First-principles data

the reaction CHCHCHCHCCH* → CHCCHCHCCH* + H* on W(110) was studied in harmonic transition-state theory on rev-vdW-DF2 (remark: this method missed its lab check on barriers), where its log₁₀ of the forward rate constant kf (s⁻¹) at 200 °C equals 8.9, its log₁₀ of the forward rate constant kf (s⁻¹) at 300 °C equals 9.7, its log₁₀ of the forward rate constant kf (s⁻¹) at 400 °C equals 10.2 and its log10 of the reverse reaction rate per site in s⁻¹ at unit coverages and 300 °C equals -0.8.